First-principles data

reaction MoO2(acac)2* → MoO2(acac)* + acac* on Mo(110) precovered with 9.1 NH per nm², 1.75 nm² cell, acac: acetylacetonate | RPBE//rev-vdW-DF2 (remark: the layer has a lower arrangement that the search missed; the barrier may be too high, as the path starts above the reactants' lowest state; the layer rearranges into a higher form than its reference, and a lower one may exist; any barrier to entering the layer is left out; only an estimate, as no saddle converged) | energy of the transition state relative to the gas-phase reactant: 1.34 eV
reaction SiH3N(CH3)2* → N(CH3)2* + SiH3* on Si-terminated TaSi2(10-12) precovered with 7.9 CH3O per nm², 1.53 nm² cell | rev-vdW-DF2 (remark: this method missed its lab check on clean surfaces' barriers; the layer has a lower arrangement that the search missed; the surface itself rearranges; counts from the reactant's rearranged layer; the top may be too high, as its layer is in a higher form than the reactant's; the search may have missed a lower arrangement of the layer; may include a further rebuilding of the surface; only an estimate, as no saddle converged) | energy of the transition state relative to the gas-phase reactant: 0.98 eV
cleavage of Si3H8* into SiH3SiHSiH3* + H* on a CoSi2(111) slab terminated by Si and pre-covered by 3.6 CO per nm², 1.12 nm² cell | optB88-vdW//rev-vdW-DF2 (remark: the same calculation in rev-vdW-DF2 missed its lab check on clean surfaces' barriers; any barrier to entering the layer is left out) | energy of the transition state relative to the gas-phase reactant: -0.06 eV
C54-TiSi2(111) surface step SiH2Cl2(a) → SiHCl2(a) + H(a) (Si-terminated, 4.4 CH3CH(CH3)O/nm² preadsorbed), 1.36 nm² cell | RPBE//rev-vdW-DF2 (remark: the layer has a lower arrangement that the search missed; the surface itself rearranges; counts from the reactant's rearranged layer; the top may be too high, as its layer is in a higher form than the reactant's; the search may have missed a lower arrangement of the layer; getting through the layer probably has a higher barrier) | energy of the transition state relative to the gas-phase reactant: 2.34 eV
splitting of surface-bound HI into hydrogen and iodine adatoms on the (111) face of iridium precovered with 13.6 fluorine atoms per square nanometer, 1.03 nm² cell | rev-vdW-DF2 (remark: this method missed its lab check on clean surfaces' barriers; any barrier to entering the layer is left out) | energy of the transition state relative to the gas-phase reactant: -1.35 eV
dissociation of adsorbed CH3CH2OH into adsorbed CH3CH2O and H on CH2CHCH2-precovered Rh(111) (3.0 CH2CHCH2 per nm²), 1.01 nm² cell | optB88-vdW//rev-vdW-DF2 (remark: the same calculation in rev-vdW-DF2 missed its lab check on clean surfaces' barriers; any barrier to entering the layer is left out) | energy of the transition state relative to the gas-phase reactant: 0.03 eV
the reaction Ru(cymene)(chd)* → Ru(cymene)* + chd* on Ru(0001) precovered with 5.7 NH per nm², 1.59 nm² cell, chd: 1,3-cyclohexadiene, cymene: p-cymene | RPBE//rev-vdW-DF2 (remark: the barrier may be too high, as the path starts above the reactants' lowest state) | energy of the transition state relative to the gas-phase reactant: 3.85 eV
reaction Ni(CH2CHCH2)2* → Ni(CH2CHCH2)(CH2CHCH)* + H* on Ni-terminated δ-Ni2Si(100) (axes b < a < c) precovered with 6.7 CH3 per nm², 1.05 nm² cell | RPBE//rev-vdW-DF2 (remark: the surface itself rearranges; the layer rearranges into a higher form than its reference, and a lower one may exist; getting through the layer probably has a higher barrier) | energy of the transition state relative to the gas-phase reactant: 2.55 eV
the reaction CH4* → CH3* + H* on Ru/Si-terminated CsCl-type RuSi(110) precovered with 8.2 CH3 per nm², 0.97 nm² cell | optB88-vdW//rev-vdW-DF2 (remark: the same calculation in rev-vdW-DF2 missed its lab check on clean surfaces' barriers; the barrier may be too high, as the path starts above the reactants' lowest state; the surface itself rearranges; the layer rearranges into a higher form than its reference, and a lower one may exist) | energy of the transition state relative to the gas-phase reactant: 1.84 eV | energy of the transition state less that on the clean surface, both relative to the gas: 0.88 eV
the reaction Ru(acac)2(CO)2* → Ru(acac)2(CO)* + CO* on Al-terminated RuAl(100) precovered with 11.2 H per nm², 1.61 nm² cell, acac: acetylacetonate | optB88-vdW//rev-vdW-DF2 (remark: the same calculation in rev-vdW-DF2 missed its lab check on clean surfaces' barriers; any barrier to entering the layer is left out) | energy of the transition state relative to the gas-phase reactant: -4.45 eV
the reaction SiH4* → SiH3* + H* on Si-terminated Mo3Si(110) precovered with 17.7 F per nm², 1.35 nm² cell | RPBE//rev-vdW-DF2 (remark: the barrier may be too high, as the path starts above the reactants' lowest state; the surface itself rearranges; the layer rearranges into a higher form than its reference, and a lower one may exist) | energy of the transition state relative to the gas-phase reactant: 3.08 eV
SiH2I2(ad) → SiH2I(ad) + I(ad) on Co/Si-terminated CoSi(100) precovered with 8.5 × 10¹⁴ Cl atoms/cm², 1.17 nm² cell | rev-vdW-DF2 (remark: this method missed its lab check on clean surfaces' barriers; the saddle has no imaginary mode on a rigid slab; the surface itself rearranges; the layer rearranges into a higher form than its reference, and a lower one may exist; the barrier may be too low, as DFT didn't follow the whole path) | energy of the transition state relative to the gas-phase reactant: 1.88 eV